Simulation summary

Within TASK, a near-interfacial V_O defect (neighbor substitution: 2 Hf → 2 La) in the all-amorphous HfO₂/SiO₂ heterostructure (2.7 Å into the amorphous HfO2 from interface 1) (remark: one site in one model; a metastable level in HSE06; the glass itself may hold the carrier; includes a wider rearrangement of the stack; the same calculation in HSE06 missed its lab check) is found to have an ε(+1/0) − E_VBM, a-HfO₂ of 0.29 eV.